{"formula": "Ag2 As4 Mg2 Sr3", "sg": "No. 164", "xc": "PET-MAD-S 1.6 (machine-learned potential)", "elastic modulus C44 [GPa]": 33.45, "νH": 0.218, "longitudinal wave speed cL in a polycrystal [km s⁻¹]": 4.428, "transverse sound velocity vt of the polycrystalline aggregate [km s⁻¹]": 2.660, "Debye temperature (elastic) [K]": 299.5}
{"formula": "Co1 Cu4 In3 Ni4", "sg": "No. 156", "case": "under 3 GPa pressure", "xc": "SCAN+rVV10", "magnetic moment per atom [μB/atom]": 0.21}
{"formula": "Hg1 Se5 Sn4", "sg": "No. 166", "xc": "PBEsol", "E_form [eV per atom]": -0.37}
{"formula": "Hf1 Se8 Sn1 Ta2", "sg": "No. 10", "xc": "rev-vdW-DF2", "DOS within ~0.4 eV of EF [states/eV per atom]": 0.264}